Computed values

At the r²SCAN-D4//ωB97X-D3(BJ) level, gaseous Ti(OtBu)2⁻ (doublet, anion of: bis(tert-butoxo)titanium) shows a quartet–doublet electronic energy gap (E_Q − E_D) of 0.32 eV.

According to B2GP-PLYP-D3(BJ)//ωB97X-D3(BJ), gaseous MoO(NH2)2⁻ (doublet, anion of: diamidooxomolybdenum) has a quartet–doublet electronic energy gap (E_Q − E_D) of 0.45 eV.

At the r²SCAN-D4//ωB97X-D3(BJ) level, gaseous RuCpEt⁻ (doublet, anion of: (cyclopentadienyl)(ethyl)ruthenium) shows a quartet–doublet electronic energy gap (E_Q − E_D) of 0.63 eV.

According to ωB97M-V//ωB97X-D3(BJ), gaseous Nb(NtBu)(NEt2)⁻ (doublet, anion of: (tert-butylimido)(diethylamido)niobium) (remark: a ground state's spin is unsure; spin-contaminated) has a quartet–doublet electronic energy gap (E_Q − E_D) of 0.04 eV.

At the ωB97M-V//ωB97X-D3(BJ) level, gaseous Ti(NEt2)2⁻ (doublet, anion of: bis(diethylamido)titanium) shows a quartet–doublet electronic energy gap (E_Q − E_D) of 0.28 eV.

According to ωB97M-V//ωB97X-D3(BJ), gaseous TaF(NH2) (name: amidofluorotantalum) (remark: a ground state's spin is unsure) has a quartet–doublet electronic energy gap (E_Q − E_D) of 0.19 eV.

At the r²SCAN-D4//ωB97X-D3(BJ) level, gaseous IrFCl2⁻ (doublet, anion of: dichlorofluoroiridium) shows a quartet–doublet electronic energy gap (E_Q − E_D) of 0.08 eV.

At the r²SCAN-D4//ωB97X-D3(BJ) level, gaseous Mo(C6H6)⁻ (doublet, anion of: (benzene)molybdenum) shows a quartet–doublet electronic energy gap (E_Q − E_D) of 0.19 eV.

At the ωB97M-V//ωB97X-D3(BJ) level, gaseous NiCl2(py)⁺ (doublet, cation of: dichloro(pyridine)nickel) (remark: a ground state's spin is unsure; spin-contaminated) shows a quartet–doublet electronic energy gap (E_Q − E_D) of 0.01 eV.

At the PBE0-D3(BJ)//ωB97X-D3(BJ) level, gaseous MoCpCl(CO)⁺ (doublet, cation of: carbonylchloro(cyclopentadienyl)molybdenum) (remark: a ground state's spin is unsure) shows a quartet–doublet electronic energy gap (E_Q − E_D) of 0.19 eV.

According to r²SCAN-D4//ωB97X-D3(BJ), gaseous Mo(CO)3(CNMe)⁺ (doublet, cation of: tricarbonyl(methyl isocyanide)molybdenum) has a quartet–doublet electronic energy gap (E_Q − E_D) of 0.53 eV.